Computed values

RPBE on rescaled r²SCAN geometries predicts that interstitial B in CoSi2 [Fm-3m] (most stable site, B takes a site of Co and pushes that atom out, B next to 8 Si, host Co displaced off the lattice sites, B taken from α-rhombohedral B) (remark: not checked against measurements; the lowest interstitial has a host atom off its site, which may take a high barrier to reach; in the undisturbed crystal it would dissolve less, bind to vacancies much more strongly and perhaps move faster) has a solution energy (without zero-point energy) of 0.87 eV.

PBEsol on r²SCAN geometries predicts that Sc on Si's site in TiSi2 [Fddd] (rich limits set by the pure elements or spontaneous vacancies, ignoring other compounds) (remark: not checked against measurements) has a solution energy (Ti-rich, Sc from bulk Sc) of 0.37 eV and a solution energy (Si-rich, Sc from bulk Sc) of 1.38 eV.

HSE06 on r²SCAN geometries predicts that an interstitial Mn atom in amorphous hydrogenated silicon carbonitride, a-SiCN:H, containing 39 at.% H (charge +1, Fermi level at mid-gap, mean over cells' lowest sites) (remark: not checked against measurements; the glass is a bond-switching model) has a solution energy (against a free Mn atom) of -0.53 eV.

PBE0-D3(BJ) on r²SCAN+rVV10 geometries predicts that one H2O molecule in amorphous SnO2 (at one cell's lowest site, centred 1.72 Å from the nearest atom of the undisturbed glass, closest contact H to O 1.38 Å) (remark: not checked against measurements; a learned potential made the glass; bonds of the glass change; for the intact gas, which may also react with the glass) has a solution energy (from the free gas, negative if bound) of -0.80 eV.

optB86b-vdW on r²SCAN geometries gives Li on Ti's site in TiSi [Pnma] (remark: not checked against measurements) a solution energy (against bulk Li and bulk Ti) of 2.00 eV.

r²SCAN+rVV10 gives one H2 molecule in a-Y2O3 (at one cell's lowest site, centred 2.44 Å from the nearest atom of the undisturbed glass, closest contact H to O 2.27 Å) (remark: not checked against measurements; a learned potential made the glass; for the intact gas, which may also react with the glass) a solution energy (from the free gas, negative if bound) of -0.01 eV and a zero-point correction to the solution energy of 0.13 eV.

RPBE on r²SCAN geometries predicts that an additional beryllium atom in the amorphous W64B20N16 matrix (relaxed from the largest voids, mean over sites) (remark: not checked against measurements; a learned potential made the glass) has a solution energy (against bulk Be) of -0.26 eV.

r2SCAN predicts that an interstitial Br atom in Ni3Si [Pm-3m, cubic] (most stable site, Br takes a site of Si and pushes that atom out, Br next to 10 Ni, one Si atom moved from its own site to a site of Ni, host Ni displaced off the lattice sites, Br taken from Br2 gas) (remark: not checked against measurements; the small cell strains the interstitial, raising its energy) has a solution energy (without zero-point energy) of 7.76 eV and a solution energy (with zero-point energy) of 7.78 eV.

RPBE on r²SCAN geometries predicts that an additional lithium atom in the amorphous Ru70Ta30 matrix (relaxed from the largest voids, mean over sites) (remark: not checked against measurements; a learned potential made the glass) has a solution energy (against bulk Li) of 0.41 eV and a solution energy at the easiest hop's saddle (against bulk Li) of 1.55 eV.

PBEsol on r²SCAN geometries predicts that Sc at the Si position in WSi2 [I4/mmm, tetragonal] (remark: not checked against measurements; may not be converged with the cell's size) has a solution energy (against bulk Sc and bulk Si) of 1.41 eV.

optB86b-vdW on r²SCAN geometries predicts that Mg at the Ti position in Ti5Si3 [P6_3/mcm, hexagonal] (the lowest of the inequivalent sites) (remark: not checked against measurements) has a solution energy (against bulk Mg and bulk Ti) of 1.35 eV.

r²SCAN+rVV10 on r²SCAN geometries gives Sb_i in a-SiBCN:H (8% H) (charge -1, Fermi level at mid-gap, mean over cells' lowest sites) (remark: not checked against measurements; the glass is a bond-switching model; the guest binds to a flaw of the glass in some cells; the glass settled further in some cells; charge or spin leaves the guest in some cells; an electronic state is unsure) a solution energy (against bulk Sb) of 1.33 eV and a solution energy (against a free Sb atom) of -1.46 eV.